Calculated properties

wurtzite aluminum nitride [P63mc], nearest-neighbor Li_Al–C_N pair, charge 0, spin 1/2, about Cs symmetry, nucleus: Al with 4 N at 1.86 to 2.04 Å, 3.21 Å from the atom with the most spin, mean of 2 alike / r²SCAN on HSE06 geometries (remark: this charge is never the stable one; the isotropic part lacks core polarization) / a_iso(²⁷Al) 31.4 MHz / axial part b of the aluminum-27 hyperfine interaction (A∥ = A_iso + 2b) 3.25 MHz
alpha-Al2O3 [R-3c], Ru on Al's site, charge +2, spin 3/2, about C3 symmetry, nucleus: Al with 6 O at 1.82 to 2.05 Å, 3.6 Å from the atom with the most spin, mean of 3 alike / r²SCAN on HSE06 geometries (remark: the isotropic part lacks core polarization) / a_iso(²⁷Al) 1.42 MHz / axial part b of the aluminum-27 hyperfine interaction (A∥ = A_iso + 2b) 0.66 MHz